We ran HSEsol on Ge2SnSiO8 (space group P1) (superlattice period 1 + 1) and found that its calculated band gap is 4.83 eV. We ran HSE06 on TiWO4 (space group Cmmm) (1 + 1 superlattice) and found that its calculated band gap is 0.00 eV. We ran rSCAN on ordered PdSi0.5Ge0.5 (space group Pmc21) (superlattice period 1 + 1) and found that its calculated band gap is 0.00 eV. When 1T-TiS2 is calculated with GFN1-xTB (tight binding) (remark: doubtful: it relaxed to a cell whose proportions differ from the given one's by over 8%), the calculated band gap is 0.00 eV. When it is measured, the optical gap is 0.7 eV (C6 (CdI2 type), 298 K, near-stoichiometric, slightly Ti-rich). When Ba2TeSe (space group P4/nmm) (2 + 2 superlattice) is calculated with r2SCANh, the calculated band gap is 2.33 eV. We ran r2SCAN0 on Ti2Pt2GeSi (space group P-4m2) and found that its calculated band gap is 2.48 eV. We ran BLYP on Cu2In5Sn (space group P4mm) and found that its calculated band gap is 0.00 eV. When LiNbNCl (space group P-6m2) is calculated with PW91, the calculated band gap is 0.00 eV.